Computed values

crystal  system  theory  remark  result
indium zinc oxide (amorphous, 1 In per 3 Zn)  Zn atom (neighbours O at 1.88, 1.90 and 1.93 Å; nearest metal Zn at 2.95 Å; 2.45 Å from the defect) at an O vacancy (charge +2; the missing O was bonded to 4 Zn; nearest metals Zn at 1.9 Å, Zn at 2.1 Å, Zn at 2.4 Å, Zn at 2.9 Å and Zn at 2.9 Å)  LAK on r2SCAN geometries  such values missed their lab check; a learned potential made the glass  ⁶⁷Zn quadrupole coupling C_Q (eQV_zz/h) 53.0 MHz; asymmetry ηQ of the quadrupole coupling tensor 0.32
gallium zinc oxide (amorphous, 2 Ga per 1 Zn)  Zn atom (bonded to 4 O at 1.90 to 2.09 Å), defect-free, quenched sample 4  r2SCAN with semicore states  such values missed their lab check; a learned potential made the glass  ⁶⁷Zn quadrupole coupling C_Q (eQV_zz/h) -21.5 MHz
indium zinc oxide (amorphous, 1 In per 2 Zn)  Zn atom (bonded to 5 O at 1.98 to 2.39 Å), defect-free, quenched sample 7  r2SCAN with semicore states  such values missed their lab check; a learned potential made the glass  ⁶⁷Zn quadrupole coupling C_Q (eQV_zz/h) 36.5 MHz
gallium zinc oxide (amorphous, 1 Ga per 5 Zn)  Zn atom (bonded to 4 O; 2.08 Å from the defect) at an O vacancy (charge +2; the missing O was bonded to 4 Zn; nearest metals Zn at 2.1 Å, Zn at 2.6 Å, Zn at 2.7 Å, Zn at 2.8 Å and Zn at 3.4 Å)  LAK on r2SCAN geometries  such values missed their lab check; a learned potential made the glass  ⁶⁷Zn quadrupole coupling C_Q (eQV_zz/h) 36.6 MHz
gallium zinc oxide (amorphous, 1 Ga per 2 Zn)  Zn atom (bonded to 4 O; 3.40 Å from the defect) at an O vacancy holding one H (charge +1; as H on metal; the missing O was bonded to 1 Ga and 2 Zn; nearest metals Ga at 1.7 Å, Zn at 1.9 Å, Zn at 3.3 Å, Zn at 3.3 Å and Ga at 3.3 Å)  LAK on r2SCAN geometries  such values missed their lab check; a learned potential made the glass  ⁶⁷Zn quadrupole coupling C_Q (eQV_zz/h) 13.5 MHz
amorphous indium gallium zinc oxide with an atomic ratio of In:Ga:Zn = 2:1:2  Zn atom (bonded to 4 O; 2.66 Å from the defect) at an O vacancy (charge +2; the missing O was bonded to 1 In, 1 Ga and 1 Zn; nearest metals Zn at 2.7 Å, Zn at 2.7 Å, Ga at 2.8 Å, In at 3.1 Å and Ga at 3.6 Å)  r2SCAN  such values missed their lab check; a learned potential made the glass; includes a lasting rearrangement of the glass  ⁶⁷Zn quadrupole coupling C_Q (eQV_zz/h) 46.9 MHz; asymmetry ηQ of the quadrupole coupling tensor 0.37
amorphous indium gallium zinc oxide with an atomic ratio of In:Ga:Zn = 1:1:2  Zn atom (bonded to 4 O; 3.02 Å from the defect) at interstitial H (charge -1; as a hydroxyl; nearest metals Ga at 2.3 Å, Zn at 2.5 Å, Ga at 2.5 Å, Ga at 2.8 Å and Zn at 3.0 Å)  HSE06 on r2SCAN geometries  such values missed their lab check; a learned potential made the glass; metals trap two of the electrons, and in HSE06 such forms are almost never as stable as charge +1; includes a lasting rearrangement of the glass; the sign means little, as η is near 1  ⁶⁷Zn quadrupole coupling C_Q (eQV_zz/h) -24.1 MHz
amorphous Ga-Zn oxide (Ga:Zn = 1:1)  Zn atom (bonded to 4 O; 3.42 Å from the defect) at an O vacancy (charge 0; the missing O was bonded to 2 Ga and 2 Zn; nearest metals Ga at 1.2 Å, Ga at 1.6 Å, Zn at 2.4 Å, Zn at 2.4 Å and Zn at 3.4 Å)  r2SCAN  such values missed their lab check; a learned potential made the glass  ⁶⁷Zn quadrupole coupling C_Q (eQV_zz/h) 21.2 MHz; asymmetry ηQ of the quadrupole coupling tensor 0.61
amorphous indium gallium zinc oxide with an atomic ratio of In:Ga:Zn = 2:1:3  Zn atom (bonded to 4 O; 3.97 Å from the defect) at an O vacancy holding one H (charge -1; as H on metal; the missing O was bonded to 2 In, 1 Ga and 1 Zn; nearest metals In at 1.8 Å, In at 2.2 Å, Ga at 2.4 Å, Zn at 2.8 Å and Zn at 3.4 Å)  r2SCAN  such values missed their lab check; a learned potential made the glass; it may ionize in a larger cell; metals trap two of the electrons, and in HSE06 such forms are almost never as stable as charge +1; includes a lasting rearrangement of the glass  ⁶⁷Zn quadrupole coupling C_Q (eQV_zz/h) -21.1 MHz; asymmetry ηQ of the quadrupole coupling tensor 0.87
amorphous indium gallium zinc oxide with an atomic ratio of In:Ga:Zn = 1:1:4  Zn atom (bonded to 4 O at 1.91 to 2.08 Å), defect-free, quenched sample 6  r2SCAN with semicore states  such values missed their lab check; a learned potential made the glass  ⁶⁷Zn quadrupole coupling C_Q (eQV_zz/h) 23.1 MHz
indium zinc oxide (amorphous, 1 In per 5 Zn)  Zn atom (bonded to 4 O; 3.29 Å from the defect) at an O vacancy holding one H (charge +1; as H on metal; the missing O was bonded to 1 In and 3 Zn; nearest metals Zn at 2.1 Å, Zn at 2.2 Å, Zn at 2.4 Å, In at 2.4 Å and Zn at 3.1 Å)  HSE06 on r2SCAN geometries  such values missed their lab check; a learned potential made the glass  ⁶⁷Zn quadrupole coupling C_Q (eQV_zz/h) 12.8 MHz
amorphous indium gallium zinc oxide with an atomic ratio of In:Ga:Zn = 1:3:6  Zn atom (bonded to 4 O at 1.87 to 2.06 Å), defect-free, quenched sample 7  LAK on r2SCAN geometries  such values missed their lab check; a learned potential made the glass  ⁶⁷Zn quadrupole coupling C_Q (eQV_zz/h) 28.3 MHz
indium zinc oxide (amorphous, 1 In per 1 Zn)  Zn atom (bonded to 4 O at 1.92 to 2.03 Å) (the 3rd highest in coupling of 3 such), defect-free, quenched sample 7  LAK on r2SCAN geometries  such values missed their lab check; a learned potential made the glass  ⁶⁷Zn quadrupole coupling C_Q (eQV_zz/h) -21.4 MHz
amorphous indium gallium zinc oxide with an atomic ratio of In:Ga:Zn = 5:1:6  Zn atom (bonded to 4 O; 3.48 Å from the defect) at an O vacancy holding one H (charge -1; as H on metal; the missing O was bonded to 2 In and 2 Zn; nearest metals Zn at 2.0 Å, In at 2.0 Å, Zn at 2.2 Å, In at 2.4 Å and Zn at 3.1 Å)  HSE06 on r2SCAN geometries  such values missed their lab check; a learned potential made the glass; it may ionize in a larger cell; metals trap two of the electrons, and in HSE06 such forms are almost never as stable as charge +1; the sign means little, as η is near 1  ⁶⁷Zn quadrupole coupling C_Q (eQV_zz/h) -18.6 MHz